First-principles data

We ran r2SCAN on NaAgGa2S4 (space group No. 82) and found that its formation energy is -0.87 eV/atom. We ran r2SCAN on V6IrPd (space group No. 200) and found that its formation energy is -0.35 eV/atom. We ran r2SCAN on Fr2AmF6 (space group No. 164) and found that its formation energy is -3.34 eV/atom. We ran r2SCAN on Ni3B (space group No. 11) and found that its formation energy is -0.15 eV/atom. Measurements on Ni3B (orthorhombic, Pnma) find a formation enthalpy of -88.9 kJ/mol, or -0.23 eV/atom (298 K). We ran r2SCAN+rVV10 on C12H12CrO6 (space group No. 146) and found that its formation energy is -0.41 eV/atom. We ran r2SCAN on Cu5Zn7 (space group No. 12) and found that its formation energy is -0.07 eV/atom. We ran r2SCAN on Y3Pt2AuIn3 (space group P-62m) and found that its formation energy is -1.04 eV/atom. We ran r2SCAN on Hf4Ti3Nb (space group No. 25) and found that its formation energy is 0.05 eV/atom. When CaSnSe2 (space group No. 166) is calculated with r2SCAN+rVV10, the formation energy is -1.33 eV/atom. When CsLiMnCl4 (space group No. 11) is calculated with r2SCAN+U+rVV10, the formation energy is -1.91 eV/atom. When SrCaN4 (space group No. 5) is calculated with r2SCAN, the formation energy is -0.62 eV/atom. We ran r2SCAN+rVV10 on GdBiOSe2 (space group No. 129) and found that its formation energy is -1.87 eV/atom. When K3Nb8O21 (space group P63/mcm) is calculated with r2SCAN, the formation energy is -2.84 eV/atom. When Ca2AgAl7 (space group No. 115) is calculated with r2SCAN, the formation energy is -0.25 eV/atom. We ran r2SCAN on LaPtGa2Si (space group No. 107) and found that its formation energy is -0.93 eV/atom. When Na2CeNpN4 (space group No. 10) is calculated with r2SCAN, the formation energy is -1.11 eV/atom. When B6N6H10 (space group No. 15) is calculated with r2SCAN+rVV10, the formation energy is -0.65 eV/atom. When Ag2Cl3 (space group No. 15) is calculated with r2SCAN+rVV10, the formation energy is -0.63 eV/atom. When TlPuVO6 (space group No. 5) is calculated with r2SCAN+U, the formation energy is -2.27 eV/atom. When KAg2SnCl8 (space group No. 2) is calculated with r2SCAN+rVV10, the formation energy is -1.11 eV/atom. We ran r2SCAN on Sr3Rh7B2 (space group No. 166) and found that its formation energy is -0.43 eV/atom. When Fe3TiSb2(PO4)6 (space group No. 1) is calculated with r2SCAN+U, the formation energy is -2.26 eV/atom. We ran r2SCAN+U on YPu4O10 (space group No. 87) and found that its formation energy is -3.57 eV/atom. We ran r2SCAN+rVV10 on KPbP (space group No. 186) and found that its formation energy is -0.40 eV/atom. We ran r2SCAN+rVV10 on RbKSeS (space group No. 156) and found that its formation energy is -1.10 eV/atom. We ran r2SCAN on Ba2Ag3In (space group No. 8) and found that its formation energy is -0.33 eV/atom. When Y2Cu2Sb (space group No. 127) is calculated with r2SCAN, the formation energy is -0.58 eV/atom. We ran r2SCAN on Nb2Ni3Ga (space group No. 69) and found that its formation energy is -0.30 eV/atom. We ran r2SCAN+rVV10 on K3YSb2Se6 (space group No. 12) and found that its formation energy is -1.22 eV/atom. When Li2DyYS4 (space group No. 10) is calculated with r2SCAN, the formation energy is -2.12 eV/atom. When MgNi (space group No. 194) is calculated with r2SCAN, the formation energy is -0.10 eV/atom. When CaLa3Pt8 (space group No. 160) is calculated with r2SCAN, the formation energy is -1.14 eV/atom.